DFT results

## monoclinic C20H8S2 (space group P2_1/c), under 6 GPa
DSH results
computed bandgap: 3.1 eV

## Al2OTe2 (space group Imm2)
HSE06 results
formation energy per atom: -1.3 eV atom⁻¹

## GaN (space group R3m)
PBEsol results
hole effective mass (harmonic mean over directions): 0.388 m_e
lab value: GaN (phase not stated): hole mass 0.6 m_e (4 K)

## InGa2AlSb4 (space group P-42m)
SOGGA11 results
remark: doubtful: the gap is so narrow that the bands may be inverted
electron effective mass: 0.05 m_e

## Cu2P2O7 (space group P21/c)
PBEsol results
magnetization M: 0.2 μB/atom

## hexagonal NbMnC (space group P-62m)
PET-OMat-S (machine-learned potential) results
C44: 193.8 GPa
polycrystalline Poisson's ratio ν (Hill average): 0.261
speed of sound (longitudinal, polycrystalline): 7.841 km/s
v_t (polycrystal): 4.456 km/s
Debye temperature from elastic constants: 671.1 K

## Cd2NiC10N4O8H14Cl4 (space group P-1)
LDA results
V/N: 11 Å^3/atom

## orthorhombic MnCo4Al2In (space group Pmmm)
PBEsol results
formation energy per atom: -0.2 eV atom⁻¹

## tetragonal FeIr2Zn (space group P4/mmm)
optB88-vdW results
computed bandgap: 0.0 eV

## Hf2Ir2Co2InZn (space group P-4m2)
r2SCAN results
V/N: 16 Å^3/atom

## trigonal GeGaBiSe (space group P3m1)
BLYP+D3 results
remark: doubtful: it relaxed to a cell whose proportions differ from the given one's by over 8%
bulk modulus B_0: 32 GPa

## tetragonal Co2B (space group I4/mcm), spin-restricted
RPA@PBEsol results
remark: doubtful: it includes the strain energy of another functional's geometry
energy relative to the ferromagnetically initialized state: 85.01 meV per Co atom

## rhombohedral TaCu (space group R-3m)
r2SCAN results
min. optical phonon freq. at Γ (imag. as negative): 95.86 1/cm

## C4H11NO2 (space group P21/c), at 3 GPa
HSE06+D3(BJ) results
electron effective mass: 1.16 m_e

## Gd4GeAsSe2 (space group P2/m)
PET-OMat-S (machine-learned potential) results
bulk modulus B_0: 61 GPa

## rhombohedral HfV3O6 (space group R-3), under biaxial strain of -2.4% in the (0001) plane
PET-MAD-S 1.6 (machine-learned potential) results
elastic strain energy: 11.71 meV per atom
mean biaxial stress (tension positive): -6.413 GPa